Calculated properties

Compound & Method & Remark & Electronic reaction energy [eV] & Reaction free energy with each gas at 1 bar (200 °C) [eV] & Reaction free energy with each gas at 1 bar (300 °C) [eV] & Reaction free energy with each gas at 1 bar (400 °C) [eV] \\
\hline
reaction MoH2Cp2(g) + 2 SiH3N(CH3)2(g) → MoSi2(s) + 2 CpH(g) + 2 CH3NCH2(g) + 4 H2(g) & r2SCAN+rVV10//rev-vdW-DF2 & this method missed its lab check, putting depositions too far uphill & 1.78 & -1.70 & -2.35 & -2.99 \\